Computed values

We ran GW (G0W0 from HSE06) on As1 Mg2 P1 Sr1 (space group #156) (lattice parameters set to CaMg2PAs values) and found that its calculated band gap is 2.20 eV.
We ran HISS on C2 Ge1 Si5 (space group #82) and found that its calculated band gap is 1.55 eV.